Computed values

Formula & Space group & Method & Cell volume per atom [Å^3/atom] \\
\hline
orthorhombic Y$_2$SiO$_4$Se & Pbcm & HSE06 & 14.0 \\
tetragonal YMg$_2$In & P4/mmm & r2SCAN & 24.3 \\